Calculated properties

formula	space group	theory	electronic DOS at the Fermi energy [per eV per atom]
In3PtPdSc3	P-6, No. 174	r2SCAN	0.54